| Formula | Symmetry | Theory | Lattice constant a [Å] | Lattice constant b [Å] | Lattice constant c [Å] | Density [g/cm³] | Mean distance to the nearest neighbour [Å] | Mean distance from Se to its 6 nearest neighbours [Å] |
|---|---|---|---|---|---|---|---|---|
| Ca2Se3Sn | Immm, no. 71 | r2SCAN meta-GGA | 4.222 | 5.972 | 12.75 | 4.502 | 2.975 | 2.992 |